{"compound": "Al16Rh7Ti6", "space_group": "Fm-3m, no. 225", "system": "neutral Al-on-Rh antisite defect (site 1 of 2), 29 atoms per supercell, pure elements as reference", "method": "DFT (r2SCAN)", "E_form [eV]": 3.0}
{"compound": "ordered Hf0.75Ti0.25N", "space_group": "C2/m, no. 12", "system": "neutral N vacancy (site 4 of 5), 48 atoms per supercell, pure elements as reference", "method": "DFT-PBEsol", "E_form [eV]": 3.3}
{"compound": "MgPd6Ta", "space_group": "P4/mmm, no. 123", "system": "neutral Ta vacancy, 32 atoms per supercell, pure elements as reference", "method": "DFT (r2SCAN)", "E_form [eV]": 3.8}
{"compound": "ordered Sn0.5Ge0.5", "space_group": "R3m, no. 160", "system": "neutral Ge vacancy (site 1 of 4), Sn-rich limit, 32-atom supercell", "method": "vdW-DF2", "remark": "doubtful: it includes the strain energy of another functional's geometry", "E_form [eV]": 0.5}
{"compound": "Mg3Zn5Se4Te4", "space_group": "Pm", "system": "neutral Te vacancy (site 2 of 4), 32-atom cell, from the pure elements", "method": "DFT-PBEsol", "E_form [eV]": 2.9}
{"compound": "AgHfZr", "space_group": "P4/nmm, no. 129", "system": "neutral Zr vacancy, 24 atoms per supercell, pure elements as reference", "method": "DFT (r2SCAN)", "E_form [eV]": 2.6}
{"compound": "CuGaO4Pd", "space_group": "Imma, no. 74", "system": "neutral Cu-on-Pd antisite defect, 28 atoms per supercell, pure elements as reference", "method": "hybrid DFT (HSE06)", "remark": "doubtful: it includes the strain energy of another functional's geometry", "E_form [eV]": -0.7}
{"compound": "SSe3TaW", "space_group": "P-3m1, no. 164", "system": "neutral Cu interstitial, 36 atoms per supercell, pure elements as reference", "method": "r2SCAN+rVV10", "E_form [eV]": 0.7}
{"compound": "CsK2O2Rh", "space_group": "I4/mmm, no. 139", "system": "neutral K vacancy, 30 atoms per supercell, pure elements as reference", "method": "DFT (r2SCAN)", "E_form [eV]": 2.0}
{"compound": "IrCu8", "space_group": "I4/mmm", "system": "neutral C interstitial, 27-atom cell, Ir-rich", "method": "DFT-PBEsol", "E_form [eV]": 0.8}
{"compound": "Ca6FeN5", "space_group": "P63/mcm", "system": "neutral Cu interstitial, 24-atom cell, from the pure elements", "method": "DFT-PBEsol", "E_form [eV]": 1.5}
{"compound": "CoPdPtV", "space_group": "I-4m2, no. 119", "system": "neutral Pt-on-Pd antisite defect, 32 atoms per supercell, pure elements as reference", "method": "optB88-vdW", "remark": "doubtful: it includes the strain energy of another functional's geometry", "E_form [eV]": -0.4}
{"compound": "Zr2TiMoC4", "space_group": "C2/m", "system": "neutral Zr-on-Ti antisite, 32-atom cell, from the pure elements", "method": "hybrid DFT (HSE06)", "remark": "doubtful: it includes the strain energy of another functional's geometry", "E_form [eV]": 0.1}
{"compound": "ordered Cd0.8Hg0.2Se0.2Te0.8", "space_group": "Cm, no. 8", "system": "neutral Te vacancy (next to 4 Cd), 30 atoms per supercell, pure elements as reference", "method": "r2SCAN+D4+SOC", "remark": "doubtful: it includes the strain energy of another functional's geometry", "E_form [eV]": 3.0}
{"compound": "FrRb2Ag3Sb2", "space_group": "R-3m", "system": "neutral Sb-on-Ag antisite, 32-atom cell, from the pure elements", "method": "DFT (r2SCAN)", "remark": "doubtful", "E_form [eV]": 1.0}
{"compound": "ordered SnGe0.5Si1.5N4", "space_group": "R3m, no. 160", "system": "neutral Si vacancy, 28 atoms per supercell, pure elements as reference", "method": "r2SCAN+rVV10", "E_form [eV]": 9.4}